{"compound": "SiO2(101) (α-cristobalite, 4.9 NH2/nm²)", "system": "reaction N-H* + ZrCp(NMe2)3 → N-Zr(C5H5)(NMe2)2* + HNMe2 (first ligand exchange), periodic cell with a 1.63 nm² cross section", "method": "transition-state theory on HSE06-D3(BJ)//r2SCAN+rVV10", "remark": "r2SCAN+rVV10 missed its lab check on barriers; the surface is metastable, as it has a lower form", "log10(k/s⁻¹) from the adsorbed state at 100 °C": 7.1, "log10(k/s⁻¹) from the adsorbed state at 200 °C": 8.2, "log10(k/s⁻¹) from the adsorbed state at 300 °C": 8.9, "log10(k/s⁻¹) from the adsorbed state at 400 °C": 9.4}
{"compound": "2×1-reconstructed Ge(100) with OH and H sharing each dimer and no alternation of the OH side along the row", "system": "reaction O-H* + AlMe2(OiPr) → O-AlMe(OiPr)* + CH4 (first ligand exchange), 1.28 nm² slab cell", "method": "transition-state theory on ωB97M-V//r2SCAN+rVV10 with a CCSD(T) cluster correction", "remark": "r2SCAN+rVV10 missed its lab check on barriers", "log10(k/s⁻¹) from the adsorbed state at 100 °C": -0.7, "log10(k/s⁻¹) from the adsorbed state at 200 °C": 2.3, "log10(k/s⁻¹) from the adsorbed state at 300 °C": 4.2, "log10(k/s⁻¹) from the adsorbed state at 400 °C": 5.6}
{"compound": "Si0.5Ge0.5(100)-(2×1), with one Cl on each dimer atom", "system": "etch step (*Si)SiCl3 + *Ge-Cl → *Si-*Ge + SiCl4(g), where the two that stay were already bonded before the step (SiCl4 leaving, with a neighbour's Cl; once the site has reacted with 2 Cl2), at the Si that starts bonded to Cl at 2.05, Cl at 2.05, Cl at 2.06 and Si at 2.46 Å, whose 2.46 Å bond breaks, 1.22 nm² cell", "method": "transition-state theory on rev-vdW-DF2//r2SCAN+rVV10", "remark": "r2SCAN+rVV10 missed its lab check on barriers; includes the strain of a crowded layer; one random arrangement of the alloy", "log10 rate constant for passage through the transition state (s⁻¹, T = 25 °C)": 3.7, "log10 rate constant for passage through the transition state (s⁻¹, T = 250 °C)": 8.1, "log10 rate constant for passage through the transition state (s⁻¹, T = 600 °C)": 10.4}
{"compound": "chlorinated α-Al2O3 (0001) surface with 5.1 terminal Cl and 5.1 bridging OH groups per square nanometre", "system": "reaction O-H* + ZrCp(NMe2)3 → O-Zr(C5H5)(NMe2)2* + HNMe2 (first ligand exchange), 1.37 nm² slab cell", "method": "transition-state theory on rev-vdW-DF2//r2SCAN+rVV10", "remark": "r2SCAN+rVV10 missed its lab check on barriers; a higher saddle may lie on the way; a lower path may exist; the saddle covers only a later part of the step", "log10[k(100 °C)/s⁻¹], starting from an intermediate": -46.5, "log10[k(200 °C)/s⁻¹], starting from an intermediate": -33.9, "log10[k(300 °C)/s⁻¹], starting from an intermediate": -25.7, "log10[k(400 °C)/s⁻¹], starting from an intermediate": -20.0}
{"compound": "bixbyite-structured In2O3 (111) surface without adsorbates", "system": "etch step *OH + *OH → *O + H2O(g) (H2O forming from OH and a neighbouring OH; once the site has reacted with 2 HBr), periodic slab with a lateral area of 1.78 nm²", "method": "transition-state theory on HSE06-D3(BJ)//r2SCAN+rVV10", "remark": "not checked against measurements; the initial surface may have a lower form; the products lie above the transition state", "log10 rate constant for passage through the transition state (s⁻¹, T = 25 °C)": -11.5, "log10 rate constant for passage through the transition state (s⁻¹, T = 250 °C)": -1.0, "log10 rate constant for passage through the transition state (s⁻¹, T = 600 °C)": 4.5}
{"compound": "clean m-HfO2(-111)", "system": "ligand transfer O* + TaF5 → O-TaF4* + F*, which hands F to a top Hf atom (originally bonded to 6 O), lateral cell area of 1.31 nm²", "method": "transition-state theory on rev-vdW-DF2//r2SCAN+rVV10", "remark": "not checked against measurements; a higher saddle may lie on the way", "log10(k/s⁻¹) from the adsorbed state at 150 °C": 3.4, "log10(k/s⁻¹) from the adsorbed state at 250 °C": 5.0, "log10(k/s⁻¹) from the adsorbed state at 350 °C": 6.1}
{"compound": "β-Si3N4(0001) surface with 6.0 NH2/nm² and 6.0 NH/nm²", "system": "reaction N-AlEt2* + NH3 + NH3 → N-AlEt(NH2)* + C2H6 + NH3 (co-reactant's ligand exchange; following N-H* + AlEt3 → N-AlEt2* + C2H6; the grafted Al is bonded to one N and two NH2 of the surface), periodic cell with a 1.50 nm² cross section", "method": "transition-state theory on HSE06-D3(BJ)//r2SCAN+rVV10", "remark": "r2SCAN+rVV10 missed its lab check on barriers; other bonds change too", "log10(k/s⁻¹) from the adsorbed state at 100 °C": -4.4, "log10(k/s⁻¹) from the adsorbed state at 200 °C": -0.9, "log10(k/s⁻¹) from the adsorbed state at 300 °C": 1.4, "log10(k/s⁻¹) from the adsorbed state at 400 °C": 3.0}
{"compound": "GaN(0001) with three F for every four top Ga atoms", "system": "ligand transfer F* + AlCl(CH3)2 → CH3* + AlFCl(CH3), which hands CH3 to a top Ga atom (originally bonded to 3 N and 3 F), lateral cell area of 1.40 nm²", "method": "transition-state theory on ωB97M-V//r2SCAN+rVV10", "remark": "r2SCAN+rVV10 missed its lab check on barriers; a barrierless path may exist; a bond has opened before the start, over an unknown barrier; other bonds change too; the polar slab has an unscreened field; the products lie above the transition state", "log10(k/s⁻¹) from the adsorbed state at 150 °C": 10.7, "log10(k/s⁻¹) from the adsorbed state at 250 °C": 11.1, "log10(k/s⁻¹) from the adsorbed state at 350 °C": 11.3}
{"compound": "bare InN(11-20) surface", "system": "reaction AlCl3(g) → AlCl2* + Cl* (dissociative adsorption; AlCl2 goes to the In atom and Cl to the N atom) at two bonded surface atoms (bare In and bare N), 1.40 nm² slab cell", "method": "transition-state theory on RPBE//r2SCAN+rVV10", "remark": "r2SCAN+rVV10 missed its lab check on barriers; a lower path may exist", "log10(k/s⁻¹) from the adsorbed state at 400 °C": -9.2, "log10(k/s⁻¹) from the adsorbed state at 550 °C": -4.9, "log10(k/s⁻¹) from the adsorbed state at 700 °C": -1.9}
{"compound": "clean Si(001)-2×1", "system": "reaction GeH3CH3(g) → GeH2CH3* + H* (dissociative adsorption) at neighbouring atoms of two dimers in one row (bare Si and bare Si), 2.36 nm² cell", "method": "transition-state theory on rev-vdW-DF2//r2SCAN+rVV10", "remark": "r2SCAN+rVV10 missed its lab check on barriers", "log10(k/s⁻¹) from the adsorbed state at 400 °C": 9.5, "log10(k/s⁻¹) from the adsorbed state at 600 °C": 10.2}